Computed values

compound & space group & functional & remark & bulk modulus [GPa] \\
\hline
Pt2InSn & No. 123 & PET-OMAD-S (machine-learned potential) & - & 140 \\
Cd4MgTe5 & No. 160 & PET-MAD-S 1.6+D3(BJ) (machine-learned potential) & - & 39 \\
SrMgSn & Pnma & r²SCAN & - & 40 \\
CsNaCdS2 & No. 119 & GGA-PBEsol & - & 24 \\
AlB2N2P & No. 156 & HSE06+D3(BJ) & - & 101 \\
Na4H3F & No. 139 & SevenNet-0 (machine-learned potential) & - & 23 \\
Lu2Sc2S4Br3Cl & Fmm2 & rVV10 & - & 30 \\
NaYRuH6 & No. 216 & GGA-PBEsol & - & 71 \\
LiYAuAl & No. 216 & GGA-PBEsol & - & 89 \\
Mg2HgGe & No. 225 & GGA-PBEsol & - & 59 \\
TiV & No. 221 & r²SCAN & not the ground state; doubtful & 144 \\
Rh2NiSb & No. 139 & GGA-PBEsol & - & 221 \\
HfZr3N & No. 221 & MACE-MPA-0 (machine-learned potential) & - & 133 \\
SrTiIrIn & F-43m & N12 & doubtful: the cell is unstable against strain in DFT & 104 \\
Cu2Zn4AlSi & No. 187 & GGA-PBEsol & - & 104 \\
NaCaLuF6 & No. 143 & GGA-PBEsol & - & 88 \\
IrAg2CuAl4 & P3m1 & PET-MAD-S 1.6 (machine-learned potential) & - & 123 \\
Ti2MoAlC2 & P3m1 & GGA-PBEsol & - & 189 \\
InGaSe2 & No. 160 & r²SCAN & - & 29 \\
LiHfRhPb & F-43m & GGA-PBEsol & - & 131 \\
Ti2Pt2GeSi & No. 115 & GGA-PBEsol & - & 175 \\
Mg2HgZn2Se5 & No. 119 & GGA-PBEsol & - & 55 \\
Ti4TaCu3 & No. 123 & r²SCAN & - & 140 \\
In5P2As2Sb & No. 44 & GGA-PBEsol & - & 56 \\